DFT results

| formula | space group | functional | result |
|---|---|---|---|
| ZrMnNi6 | P4/mmm | DFT-r2SCAN | theoretical density 8.595 g/cm3; mean NN distance 2.524 Å; lattice parameter along the a axis 5.146 Å; cell length c 3.636 Å; mean bond length between the Mn site and its 12 nearest neighbours 2.543 Å |
| SnCoV$_2$ | Immm | DFT-r2SCAN | theoretical density 8.316 g/cm3; mean NN distance 2.589 Å; lattice parameter along the a axis 3.250 Å; b lattice parameter 4.023 Å; cell length c 8.538 Å; mean bond length between the Sn site and its 14 nearest neighbours 2.810 Å |
| ZnLu$_2$Si$_2$ | Immm | DFT-r2SCAN | theoretical density 8.345 g/cm3; mean NN distance 2.624 Å; lattice parameter along the a axis 3.988 Å; b lattice parameter 5.565 Å; cell length c 8.457 Å; mean bond length between the Zn site and its 4 nearest neighbours 2.556 Å |
| Ba2BiVN4 | P4mm | DFT-r2SCAN | theoretical density 6.795 g/cm3; mean NN distance 2.224 Å; lattice parameter along the a axis 4.063 Å; cell length c 8.744 Å; mean radius of the first coordination shell around the bismuth site 2.279 Å |
| Al$_2$HgNi$_3$ | P4/mmm | DFT-r2SCAN | theoretical density 9.232 g/cm3; mean NN distance 2.502 Å; lattice parameter along the a axis 2.898 Å; cell length c 9.222 Å; mean bond length between the Hg site and its 8 nearest neighbours 2.780 Å |
| Au$_3$AgPd$_4$Ti$_4$ | Imm2 | DFT-PBEsol | theoretical density 11.65 g/cm3; mean NN distance 2.694 Å; lattice parameter along the a axis 4.708 Å; b lattice parameter 9.416 Å; cell length c 8.459 Å; mean bond length between the Ti site and its 12 nearest neighbours 2.846 Å |
| Fe$_3$Mn$_2$Ge | P6$_3$/mmc | DFT-r2SCAN | theoretical density 7.319 g/cm3; mean NN distance 2.494 Å; lattice parameter along the a axis 4.849 Å; cell length c 7.800 Å; mean bond length between the Fe site and its 12 nearest neighbours 2.622 Å |
| Sn$_2$CdS$_3$ | Cmmm | r²SCAN+rVV10 | theoretical density 5.423 g/cm3; mean NN distance 2.787 Å; lattice parameter along the a axis 5.680 Å; b lattice parameter 16.94 Å; cell length c 5.678 Å |